Computed values

Q: What does LAK on r²SCAN geometries give for an O atom (bonded to 2 Ga and 1 Zn; 2.88 Å from the defect) at an O vacancy (charge 0; the missing O was bonded to 3 In and 1 Ga; nearest metals In at 2.2 Å, Ga at 2.2 Å, In at 2.4 Å, In at 2.8 Å and In at 3.0 Å) in underdense amorphous InGaZnO4 of density 5.53 g/cm³ (remark: such values missed their lab check; a learned potential made the glass)?
A: The ¹⁷O C_Q is 4.39 MHz.

Q: What does LAK on r²SCAN geometries give for an O atom (bonded to 2 In and 2 Zn at 1.95 to 2.21 Å) in amorphous indium gallium zinc oxide with an atomic ratio of In:Ga:Zn = 2:1:1 (non-defective cell, melt-quench realization 5) (remark: such values missed their lab check; a learned potential made the glass)?
A: The ¹⁷O C_Q is 0.85 MHz.